Ir(111)-(2×2) with 0.25 ML of O in fcc sites, surface Ir atom (bonded to 9 Ir, and to Cl of the adsorbate; 1.2 Å below the adsorbate-free surface's top heavy atom) beside intact adsorbed MoOCl4, adsorbed at a surface density of 0.98 × 10¹⁴ per cm²
functional: PBEsol ΔSCF on r2SCAN+rVV10 geometries
remark: its lab check passed, but had no case like this; at best metastable, as a reacted form is lower
E<sub>B</sub>(Ir 4f7/2) (E<sub>F</sub> = 0, calibrated to one experimental line): 60.45 eV
Ir 4f7/2 binding energy shift relative to the substrate peak: -0.36 eV